Calculated properties

The (10-11) surface of Li6UO6 in R-3m (5.2 Å film) was studied in HSE06, where its average distance from each atom to its closest neighbor equals 1.913 Å, its separation of the film's two opposite outermost atomic planes equals 3.397 Å and its shortest interatomic distance d_min equals 1.885 Å.

the zirconium rhodium silicide Zr2Rh3Si in R-3m, rhombohedral was studied in HISS, where its average DOS within approximately ±0.4 eV of the Fermi level equals 0.392 states/eV per atom.

A neutral vacant N site in actinium zinc vanadium nitride AcZn2VN4 in I-42m, tetragonal (32 atoms/cell) was studied in r2SCAN, where its largest host-atom relaxation distance equals 0.107 Å.

the Co-Pd-Ni compound Co2PdNi5 in R3m, rhombohedral was studied in r2SCAN, where its average DOS within approximately ±0.4 eV of the Fermi level equals 1.090 states/eV per atom, its near-E_F spin polarization equals -73.18 % and its maximum atom-resolved spin moment equals 1.976 μB.

Within r2SCAN, Cu replacing Zn in sodium lithium zinc oxide NaLiZnO2 in P3m1, trigonal (1-in-9 replacement) is found to have an a of 3.279 Å, a unit-cell parameter c of 5.746 Å, a mean dopant–neighbour distance over the 4 closest atoms of 1.995 Å and a volumetric strain based on volume per atom of 0.012 %.

W2Cr in Cmcm was studied in MS-PBEl (remark: doubtful: it includes the strain energy of another functional's geometry), where its E_f equals 0.09 eV atom⁻¹.

N substituting for S in a sheet of TaS2 (7.14% N) was studied in PBEsol (remark: doubtful: the average over energy may be far from the value at the Fermi level itself, and can even change the other way), where its average DOS within approximately ±0.4 eV of the Fermi level equals 0.322 states/eV per atom.

Within HSE06, a neutral Sn-on-Ga antisite in zirconium gallium tin carbide Zr4GaSnC2 in P-6m2, hexagonal (32-atom host supercell, chemical potentials taken from the elemental phases) (remark: doubtful: it includes the strain energy of another functional's geometry) is found to have an E_f of -0.33 eV.

A sheet of HfZr2STe5 in Cm (1 layer) was studied in r2SCAN+D3(BJ), where its cleavage energy equals 0.34 J/m2.

Within HSEsol, a neutral Fe vacancy in Na2NiFeF7 in Imma (44-atom cell) (remark: not the ground state; doubtful: the run may have ended in a false, metastable or unconverged electronic or spin state) is found to have a calculated maximum gap around the Fermi energy of 1.087 eV and a calculated energy gap between occupied and unoccupied states of 0.000 eV.

Within LDA, a thin film exposing the (010) face of Mg-Zr-Ni compound MgZrNi2 (roughly 10 angstroms thick, using the ordered phase's crystallographic axes, outermost magnesium atoms replaced by zinc) is found to have an average DOS within approximately ±0.2 eV of the Fermi level of 0.787 states/eV per atom.

The (110) surface plane of Y-Zr-Zn compound YZrZn2 in Fm-3m, cubic (4.8 Å thick film) was studied in BEEF-vdW, where its work function φ equals 3.20 eV.

The neutral O self-interstitial in double perovskite Ca2AlNbO6 (40 atoms/cell) was studied in HSE06, where its calculated maximum gap around the Fermi energy equals 4.963 eV and its calculated energy gap between occupied and unoccupied states equals 4.963 eV.

Within HSE12, the (010) surface of FeCr2Se4 in C2/m (7.2 Å film) is found to have a VBM depth below vacuum of 5.69 eV.

Te substituting for Bi (site 2 of 2) in La6As2SbBi3 in P-1 (1 in 9) was studied in vdW-DF2 (remark: doubtful: it includes the strain energy of another functional's geometry), where its substitution energy E_sub equals -1.46 eV.

the strontium copper chromium arsenide SrCuCrAs2 in I-4m2, tetragonal was studied in HSE06, where its magnetization M equals 0.60 μB per atom.